Computed values

Task: estimate the DFT (r2SCAN) result for Fe₃Pt₅Si (P4/mmm, No. 123).
Answer: bulk modulus B 218 GPa

Q: What does DFT-PBEsol give for V₅Re₄S (Cmcm, No. 63)?
A: The bulk modulus B is 282 GPa.

Task: estimate the DFT (r2SCAN) result for TaWSi (P6̄2m, No. 189).
Answer: bulk modulus B 258 GPa

Task: estimate the DFT (r2SCAN) result for Sr₃VO₄N (P2₁/c, No. 14).
Answer: bulk modulus B 59 GPa